Compound & Space group & System & Functional & Remark & Result \\
\hline
β-Ga$_2$O$_3$ & - & Be–S defect pair (Be$_{\mathrm{Ga}}$–S$_{\mathrm{O}}$), charge -1, on the Ga site with 4 O at 1.84 to 1.87 Å and the O site with 3 Ga at 1.84 to 1.94 Å, atom: Ga with 5 O at 1.94 to 2.11 Å and 1 S at 2.26 Å, 2.3 Å from the defect & r²SCAN ΔSCF & such values missed their lab check, which had only other elements & core-level Ga 2p binding-energy shift (relative to the same site in the perfect crystal) -0.46 eV; core-level Ga 2p binding-energy shift (relative to the mean over Ga's sites in the perfect crystal) -0.51 eV; initial-state part of the Ga 2p shift (relative to the same site in the perfect crystal) -0.23 eV; final-state (screening) part of the Ga 2p shift (relative to the same site in the perfect crystal) -0.23 eV \\
the reaction Ir(MeCp)(cod)* → Ir(cyclo[C(CH2)CHCHCHCH])(cod)* + H* on Ir(211) precovered with 1.1 (MeCp) per nm² & - & 1.82 nm² cell, cod: 1,5-cyclooctadiene & harmonic transition-state theory on r²SCAN+rVV10//rev-vdW-DF2 & the same calculation in rev-vdW-DF2 missed its lab check on clean surfaces' barriers; may be too fast, as any rise to the separated fragments isn't counted & log10 of the reaction probability per collision from the gas (300 °C, if the layer doesn't block it) 0.0 \\
amorphous HfO2 with 6.7 OH per nm², then modified (OH replaced by Cl: 5.0 per nm²) & - & recoil ejection of HfCl from the surface, kick along the outward normal to the group HfCl as a whole, which has 3 Hf-O and 2 Hf-Cl bonds to the surface and whose Hf lies 2.36 Å below the highest atom, 1.19 nm² cell at 0 K, one trajectory after a recoil of 13.25 eV, the departing fragment being the kicked atoms with any ligands that hung on them, less any that have broken away & r²SCAN molecular dynamics & may be off, as the trajectory didn't conserve energy well; a learned potential made the glass & rise of the departing fragment (at 200.73 fs) 3.51 Å; rise of the departing fragment (at 265.23 fs) 4.01 Å \\
bare Ge(100) in the p(2×2) buckled-dimer reconstruction & - & C atom (in C6H14N; bonded to H, N and 2 C; one of 2 alike) of the adsorbed product of the step SiH3(NiPr2) → SiH3* + NiPr2*, surface coverage 0.78 nm⁻² & r²SCAN ΔSCF on r²SCAN+rVV10 geometries & not checked against measurements; the product may have lower forms & core-level C 1s binding-energy shift (relative to C bonded to H, N and 2 C in gaseous SiH3(NiPr2)) -1.03 eV; initial-state part of the C 1s shift (relative to C bonded to H, N and 2 C in gaseous SiH3(NiPr2)) 0.56 eV; final-state (screening) part of the C 1s shift (relative to C bonded to H, N and 2 C in gaseous SiH3(NiPr2)) -1.59 eV \\
hexagonal GeO$_2$ & - & interstitial Ag diffusion, path: the lowest for long-range travel along one line, charge +1 & HSE06 & not checked against measurements & lowest principal value of the saddle's elastic dipole less the ground state's orientation average (positive if it expands the crystal) -2.5 eV; middle principal value of the saddle's elastic dipole less the ground state's orientation average (positive if it expands the crystal) 0.6 eV; highest principal value of the saddle's elastic dipole less the ground state's orientation average (positive if it expands the crystal) 4.4 eV \\
β-Si$_3$N$_4$(0001) surface with 6.0 NH$_2$/nm² and 6.0 NH/nm² & - & reaction N-H* + Si2H6 → N-SiH2(SiH3)* + H2 (first ligand exchange), 1.50 nm² surface cell & transition-state theory on HSE06-D3(BJ)//r²SCAN+rVV10 & r2SCAN+rVV10 missed its lab check on barriers & log10 of the rate of crossing the barrier in s⁻¹ (from the gas at 1 Torr, per free site, 100 °C) -10.5; log10 of the rate of crossing the barrier in s⁻¹ (from the gas at 1 Torr, per free site, 200 °C) -8.0; log10 of the rate of crossing the barrier in s⁻¹ (from the gas at 1 Torr, per free site, 300 °C) -6.4; log10 of the rate of crossing the barrier in s⁻¹ (from the gas at 1 Torr, per free site, 400 °C) -5.2; log10 of the rate constant of crossing the barrier in s⁻¹ (from the adsorbed state, 100 °C) -5.1; log10 of the rate constant of crossing the barrier in s⁻¹ (from the adsorbed state, 200 °C) -1.5 \\
zinc-blende CdTe & - & Ti incorporated on the Cd sublattice, spin magnetic moments of 1 and 2 μB in charge states +1 and 0, respectively & HISS & such values missed their lab check & emission width at 0 K (electron capture at charge +1) 0.16 eV; emission width at 0 K (hole capture at charge 0) 0.16 eV \\
amorphous SiO2 with 1.4 free OH per nm² & - & etch step (*O)Si(OH)3 + H2O(g) + H2O(g) → *OH + H2O(g) + Si(OH)4(g) (H2O breaking the last Si-O back bond, with a second H2O as the proton's relay; once the site has reacted with 2 H2O), at the Si that starts bonded to O at 1.62, O at 1.62, O at 1.63 and O at 1.64 Å, whose 1.64 Å bond breaks, 1.45 nm² cell & transition-state theory on HSE06-D3(BJ)//r²SCAN+rVV10 & r2SCAN+rVV10 missed its lab check on barriers; a higher saddle may lie on the way; one patch of a glass that a learned potential made; one site of one small amorphous model; the products lie above the transition state; the surface is metastable, as it has a lower form & log10 of the rate constant of crossing the barrier in s⁻¹ (from the adsorbed state, 25 °C) -6.4; log10 of the rate constant of crossing the barrier in s⁻¹ (from the adsorbed state, 250 °C) 1.4; log10 of the rate constant of crossing the barrier in s⁻¹ (from the adsorbed state, 600 °C) 5.4 \\
zinc-blende GaP & - & Si–Si defect pair (Si$_{\mathrm{Ga}}$–Si$_{\mathrm{Ga}}$), charge +1, C2v symmetry, local vibrational mode: the 2nd highest of 6, shared by the defect's Si and Si & r²SCAN & a nearby empty level may soften the modes too much & isotope shift of the harmonic wavenumber (³⁰Si in place of ²⁸Si at both of the defect's Si) -8.0 cm-1 \\
wurtzite GaN & - & Na incorporated on the Ga sublattice, charge state 0, Cs symmetry, close to C3v & r²SCAN & - & mean distance from Na to 4 N neighbours (for the defect's Na) 2.206 Å; net spin moment 2 μB \\
amorphous InGaZnO_x (In/Ga/Zn molar ratio 2/1/2) & - & O atom (bonded to 1 In, 1 Ga and 2 Zn; 3.52 Å from the defect) at interstitial H (charge -1; as a hydroxyl; nearest metals In at 2.6 Å, In at 2.6 Å, Zn at 2.8 Å, In at 2.9 Å and Zn at 3.1 Å) & HSE06 on r²SCAN geometries & such values missed their lab check; a learned potential made the glass; it may ionize in a larger cell; metals trap two of the electrons, and in HSE06 such forms are almost never as stable as charge +1 & quadrupole coupling C_Q of ¹⁷O -3.50 MHz \\
2H-MoTe$_2$ (space group P63/mmc) with N replacing 1% of the Te atoms (2.6×10²⁰ cm⁻³) & - & ordered uncharged dopants in a bulk layered crystal, r2SCAN+rVV10-optimized lattice of the undoped material, spin-orbit effects ignored & TASK on r²SCAN+rVV10 geometries & not checked against measurements; its carriers are neither clearly free nor bound & magnetic moment per dopant 0.95 μB; magnetic moment on N 0.14 μB; magnetic moment on N's neighbors -0.07 μB \\
Si & Fd-3m & interstitial Au at the Frank partial of interstitial type, Burgers vector 1/3⟨111⟩, line along ⟨110⟩, fault plane (111), core structure: 5/7 ring, with every atom fourfold, one defect per 15.4 Å of line & HSE06 on r²SCAN geometries & not checked against measurements & most stable charge state (at the core, Fermi level at mid-gap) 1 e; most stable charge state (in the bulk, Fermi level at mid-gap) 1 e; transition level above the bulk valence band (+1/0, at the core) 0.58 eV; transition level above the bulk valence band (+1/-1, in the bulk) 0.95 eV \\
Ta(NtBu)(NEt2)3 adsorbed on fluorinated bixbyite Y2O3(111), with 3.1 bridging F per nm² & - & molecularly adsorbed at 0.52 per nm² & ωB97M-V//r²SCAN+rVV10 & not checked against measurements; a bond of the surface opens & adsorption energy (negative if bound) -1.96 eV \\
4H-SiC & P6$_3$mc & B–Mg defect pair (B$_{\mathrm{C}}$–Mg$_{\mathrm{Si}}$), C k site and Si k site, total magnetization 0 μB at defect charge -1 and 1 μB at -2, relaxed to a metastable local minimum at charge -1 & DD-r²SCAN + one-dimensional multiphonon theory with HSE06 coupling & other routes probably dominate; such values missed their lab check badly, and real capture can be far faster & direct multiphonon capture cross-section at 300 K (electron capture at charge -1) 7e-22 cm² \\
rock-salt MgO & - & Os incorporated on the Mg sublattice, spin magnetic moments of 0 and 1 μB in charge states 0 and -1, respectively & HISS & such values missed their lab check & relaxation energy (charge 0, from the geometry of charge -1) 1.95 eV; Huang Rhys factor (charge 0, from the geometry of charge -1) 31; effective phonon energy (charge 0, along the 0/-1 configuration coordinate) 58 meV; effective phonon energy (charge -1, along the 0/-1 configuration coordinate) 55 meV; emission width at 0 K (hole capture at charge -1) 0.79 eV \\